Simulation summary

1. ordered Hf₀.₂₅Zr₀.₇₅V₂ [#160]: r²SCAN net magnetic moment 0.27 μB/atom
2. Ra₂AlH₇ [#15]: r²SCAN mean Bader basin volume (Ra) 31.1 Å³, mean Bader basin volume (Al) 4.5 Å³, mean Bader basin volume (H) 12.4 Å³
3. Ag₃VF₈ [#21]: r²SCAN shifted to the HSE06 gap refractive index at 589 nm (along a) 1.66, refractive index at 589 nm (along b) 1.64, refractive index at 589 nm (along c) 1.12
4. Ag₂SnSbS₄ [#31]: r²SCAN+rVV10 plasma frequency 3.29 eV, rms Fermi velocity 4.48 ×10⁵ m/s, resistivity times mean free path 21.7 ×10⁻¹⁶ Ω m², lowest plasma frequency 2.95 eV, highest plasma frequency 3.71 eV, resistivity times mean free path along best axis 18.7 ×10⁻¹⁶ Ω m²